Calculated properties

With r²SCAN+rVV10, we obtain for trigonal Sr₉Bi₃N₂ in #164 a B0 of 36 GPa.